DFT (r2SCAN) gives SnNbO$_{3}$F(001) surface [Pna2$_{1}$] a surface energy of 0.50 J/m2.